compound	symmetry	system	method	result
Ge5O(AsO4)6	R-3	(11-20) surface	HSE06, with the vacuum from r2SCAN+rVV10	hybrid-functional (HSE06) electron affinity at the most stable facet 6.51 eV
Ti9O2N8	P-1, #2	-	r²SCAN	mass density 5.11 g cm⁻³; energy relative to the most stable decomposition products 47 meV/atom; cohesive energy per atom 6.65 eV per atom; density of states at the Fermi level 0.38 per eV per atom
ZrNb2N4	P63/mmc, #194	-	r²SCAN	magnetization M 0.00 Bohr magnetons per atom
LiBa2Sr4CuZnSc4O10Te4	C222	-	r²SCAN	mean atomic volume 18.3 Å3/atom